Calculated properties

According to r²SCAN, molybdenum diffusion in the Ru lattice (remark: this method missed its lab check) has an energy of the substitutional Mo above the most stable state of Mo there of 0.00 eV and an energy of the pair of substitutional Mo and a vacancy on Ru sites above the most stable state of Mo there of 2.81 eV.